formula & system & theory & remark & log10 of the uptake selectivity for Co(0001) over SiO$_2$ (ratio of rates) at 250 °C & log10 of the uptake selectivity for Co(0001) over SiO$_2$ (ratio of rates) at 350 °C \\
\hline
bare cobalt(0001) versus amorphous SiO$_2$, OH coverage 4.1 nm⁻² & initial uptake of (2,4-dimethylpentadienyl)(ethylcyclopentadienyl)ruthenium with no inhibitor, precursor partial pressure 10 Pa & transition-state theory on r2SCAN+rVV10 (no better than guessing on published processes) & this method missed its lab check on sticking probabilities; first steps on ideal surfaces, not a film's selectivity; one patch of a glass that a learned potential made; the slab has a lower form; this approach missed its lab check on selectivity; uptake on SiO2 is rough & 7.1 & 5.7 \\